Computed values

Crystal, Space group, Theory, Vibrational Helmholtz energy A_vib at 50 K [meV per atom], Vibrational Helmholtz energy A_vib at 100 K [meV per atom], Vibrational Helmholtz energy A_vib at 200 K [meV per atom], Vibrational Helmholtz energy A_vib at 298 K [meV per atom], Vibrational Helmholtz energy A_vib at 600 K [meV per atom], Vibrational Helmholtz energy A_vib at 1000 K [meV per atom]
BaAlGe, P-6m2, r2SCAN, 26, 20, -6, -42, -196, -460